| formula | space group | case | functional | displacement of Er from the lattice site [Å] |
|---|---|---|---|---|
| wurtzite gallium nitride | No. 186 | Er_Ga, electrically neutral | r2SCAN meta-GGA | 0.05 |